First-principles data

cubic Sc-W compound ScW in Fd-3m, No. 227 was studied in DFT (r2SCAN), where its magnetization M equals 0.00 μB/atom. Within r2SCAN+U, orthorhombic SrCo2GeO6 in Cmcm, No. 63 (nonmagnetic calculation) is found to have a V/N of 12.2 Å³ per atom. tetragonal VSb2 (vanadium antimonide) in I4/mcm, No. 140 was studied in DFT (r2SCAN), where its shear modulus G equals 36 GPa and its Young's modulus (Y) equals 91 GPa. Within r2SCAN+rVV10, cubic CaPtTe (calcium platinum telluride) in F-43m, No. 216 is found to have a shear modulus G of 33 GPa and a Young's modulus (Y) of 86 GPa. DyCrTeO6 in P-31c was studied in r2SCAN+U, where its ΔH_f equals -2.42 eV atom⁻¹. Within r2SCAN+rVV10, tetragonal Bi2ZrO5 (bismuth zirconium oxide) in P42, No. 77 is found to have a theoretical E_g of 2.11 eV. Within AFQMC on cohesion (with the RPA's size correction), orthorhombic BrF5 in Cmc21, No. 36 is found to have a cohesive energy from auxiliary-field quantum Monte Carlo of 1.77 eV atom⁻¹ and a fraction of the cohesive energy due to electron correlation of 104 %. A (01-12)-oriented surface of trigonal NbCrAs2 (niobium chromium arsenide) in P-3m1, No. 164 was studied in DFT (r2SCAN), where its surface energy γ equals 1.15 J/m2. Within r2SCAN+rVV10, monoclinic Sr-Pb-Sn compound SrPbSn in P2/m, No. 10 is found to have a magnetization M of 0.00 μB/atom. A (001)-oriented surface of triclinic KC12(PF6) in P-1, No. 2 was studied in r2SCAN+rVV10, where its surface energy γ equals 0.10 J/m2. Co6RhPt in P-6m2 was studied in DFT (r2SCAN), where its ΔH_f equals -0.05 eV atom⁻¹. tetragonal Mn2N (manganese nitride) in I41/amd, No. 141 was studied in DFT (r2SCAN), where its magnetization M equals 0.00 μB/atom. trigonal Y2GaP3 (yttrium gallium phosphide) in P3m1, No. 156 was studied in r2SCAN+rVV10 (remark: the magnetic order is undecided), where its magnetization M equals 0.01 μB/atom. rhombohedral Cd2AlSbSe2 in R3m, No. 160 was studied in r2SCAN+rVV10, where its magnetization M equals 0.00 μB/atom. Ca3HfO5 in P21/c was studied in DFT (r2SCAN), where its V/N equals 13.4 Å³ per atom. Within hybrid DFT (HSE06), trigonal MgRu2O6 (magnesium ruthenium oxide) in P-31m, No. 162 is found to have a V/N of 10.9 Å³ per atom. Within DFT (r2SCAN), orthorhombic MnGa2Si3 (manganese gallium silicide) in Cmmm, No. 65 (remark: the magnetic order is undecided) is found to have a magnetization M of 0.18 μB/atom. tetragonal TaMoFe4GaGe in P4/mmm, No. 123 (double counting: fixed, bands: pbesol, kelvin: 600) was studied in PBEsol+DMFT at 600 K with a fixed double counting, where its magnetic-ion contribution to the states at the poorer edge of the DMFT gap (0 if there is no gap or a wide band sets it) equals 0.00 %. Within r2SCAN+rVV10, orthorhombic AlNbMoO7 (aluminum niobium molybdenum oxide) in Pnma, No. 62 is found to have a V/N of 14.3 Å³ per atom. Within r2SCAN+U, triclinic LiMn4FeW2O12 in P1, No. 1 is found to have a highest magnetic moment on any atom of 4.13 Bohr magnetons, a magnetisation μ_0M of 0.52 T and a magnetic energy difference ΔE = E_other − E_FM (lowest-energy other order) of -72 meV per magnetic atom. Within spin-polarised G0W0 from HSE06, rhombohedral PbNiO3 (lead nickel oxide) in R-3, No. 148 (start: HSE06) is found to have an E(lowest unoccupied d) − E_CBM (G₀W₀/HSE06) of 3.60 eV. Ta2Fe3Cu in P63/mmc was studied in DFT (r2SCAN), where its magnetization M equals 0.00 μB/atom. Within r2SCAN+rVV10, trigonal Cd5MnO4(OH)7F2(11-22) surface in P3m1, No. 156 (nonmagnetic calculation) is found to have a surface energy γ of 0.43 J/m2. Within PBEsol-1/2 on S 3p and Se 4p, tetragonal ordered ZnSe0.5S0.5 in I-42d, No. 122 (shells: S 3p Se 4p) is found to have an E_g,dir − E_g (PBEsol-1/2, S 3p and Se 4p corrected) of 0.00 eV.